Calculated properties

## single Mo adatom supported on a WSe2 monolayer sheet
HSE06+D3(BJ)//r²SCAN+rVV10 results
remark: the same calculation in r2SCAN+rVV10 missed its lab check on metal adatoms
adsorption energy referenced to the isolated gas-phase atom (negative if bound): -1.010 eV

## amorphous In-Ga-Zn oxide (In:Ga:Zn = 10:1:1), O atom (bonded to 4 In; 3.85 Å from the defect) at an O vacancy holding two H (charge +2; as one H on metal and a hydroxyl; the missing O was bonded to 3 In; nearest metals In at 1.8 Å, In at 2.3 Å, In at 2.3 Å, In at 3.2 Å and In at 3.6 Å)
HSE06 on r²SCAN geometries results
remark: such values missed their lab check; a learned potential made the glass
nuclear quadrupole coupling constant C_Q of ¹⁷O: 2.70 MHz

## monoclinic hafnium dioxide (space group P21/c, monoclinic), hydrogen interstitial next to magnesium incorporated on the hafnium sublattice, most stable geometry for each charge state
hybrid DFT (HSE06) results
remark: the pair may not be bound; it may have changed its form; not checked against measurements
thermodynamic transition level ε(-1/-3) relative to the valence band maximum under -2% biaxial strain in the (001) plane: 4.841 eV

## first intermediate in the aqueous cleavage of the Si-O bond of Si(OSiH3)2(OCH3)-OSiH3 (a cluster model of SiO2) by acid hydrolysis with H3O⁺, 3 further explicit waters, etchant at 1 mol/L, associative path; at this point: adduct
ωB97M-V/SMD//B3LYP-D4 results
Wiberg bond index of the Si–O bond to the leaving group: 0.72
q_IAO(central Si): 1.88 e
IAO charge on the leaving O: -1.01 e

## slab model of the antipolar orthorhombic Pbca ZrO2 (100) surface (free-standing, 6 cation layers), top and bottom surfaces each with 2 O swapped for as many NH per 27 Å², Miller indices of the 10.1 × 5.3 × 5.1 Å cell
PBEsol on r²SCAN+rVV10 geometries results
remark: not checked against measurements
surface energy γ (mean of both faces, relative to the crystal and free NH3 and H2O at 0 K): 2.68 J m⁻²
relative energy (references: monoclinic P21/c bulk, free NH3 and free H2O, 0 K): 788.3 meV per cation
energy of the uncleaved crystal above the bulk monoclinic phase (space group P21/c): 41.0 meV per cation
reaction energy relative to the bare film per O replaced by NH, with NH3 consumed and H2O released (negative if favorable): 0.800 eV

## initially clean Si(111)-(2×2) adatom–rest-atom surface after adsorption of 11.7 H atoms per nm², 1.53 nm^2 surface supercell
HSE06//r²SCAN+rVV10 results
remark: a rebuilt layer, which a real surface needn't reach; r2SCAN+rVV10 missed its lab check on level shifts
E_vac(modified) − E_vac(unmodified), each relative to the potential deep in the slab: -0.16 eV

## reaction SiH2(CO)(g) → SiH2(g) + CO(g)
r²SCAN-D4//ωB97X-D3(BJ) results
remark: not checked against measurements
bond dissociation energy D_0: 1.50 eV

## gas-phase reaction Zr(NH2)3(NMe2) → Zr(NH2)2(NMe2) + NH2
a collision-limit estimate on ωB97M(2)//PBE0-D3(BJ) results
remark: not checked against measurements
upper limit of log10 k∞ (k∞ in s⁻¹) at 200 °C: -27.9
upper limit of log10 k∞ (k∞ in s⁻¹) at 300 °C: -19.9
upper limit of log10 k∞ (k∞ in s⁻¹) at 400 °C: -14.4

## zincblende SiGe (space group F-43m, cubic), silicon vacancy next to boron incorporated on the germanium sublattice, an ordered alloy, charge 0, spin 1/2, about Cs symmetry, nucleus: Ge with 4 Si at 2.40 to 2.41 Å, 3.95 Å from the atom with the most spin, mean of 2 alike
r²SCAN on HSE06 geometries results
remark: the isotropic part lacks core polarization
isotropic ⁷³Ge hyperfine constant: -11.9 MHz
b(⁷³Ge) (hyperfine tensor with A∥ = a + 2b): -2.14 MHz

## amorphous TiO2, reaction Ti-O + NH3 → Ti-NH2 + H-O of one molecule with one Ti-O bond, at one 1.82 Å bond picked as typical, with the attacked Ti bonded to 5 O, and the leaving O to 2 Ti at an angle of 146° to the bond
r²SCAN+rVV10 results
remark: a learned potential made the glass; other bonds change too; the attacked bond doesn't fully break
ZPE correction to the TS energy (relative to the gas-phase molecule and the empty glass): 0.04 eV
ZPE correction to the reaction energy (from the gas-phase molecule and pristine glass): 0.14 eV

## hydrogenated amorphous silicon carbonitride (SiCN:H) with 39% H (modelled as Si36N22C28H54), one He atom
r²SCAN on r²SCAN+rVV10 geometries results
remark: not checked against measurements; the glass is a bond-switching model
incorporation energy at the lowest-energy site (relative to the isolated gas species, negative if bound, median of 5 supercells): 0.00 eV

## clean tungsten (110) surface, reaction [C5H7O2]* + Ru(tmm)(CO)3 → [C5H7O2]Ru(tmm)(CO)2* + CO (Ru(tmm)(CO)3 = tricarbonyl(trimethylenemethane)ruthenium) at a full inhibitor layer of acetylacetone (enol) (bound by Hacac → C5H7O2* + ½ H2; 2.7 per nm²), 1.48 nm² surface unit cell, gas-phase pressure of 10 Pa
transition-state theory on rev-vdW-DF2//r²SCAN+rVV10 results
remark: not checked against measurements; a higher saddle may lie on the way; from a constrained structure, not a true saddle; the top may be a constrained point on the way into the layer; with estimated vibrations
log10 of the net rate per site in s⁻¹ at 150 °C, for this reaction in the absence of competing ones: -30.5
log10 of the net rate per site in s⁻¹ at 250 °C, for this reaction in the absence of competing ones: -25.5
log10 of the net rate per site in s⁻¹ at 350 °C, for this reaction in the absence of competing ones: -21.9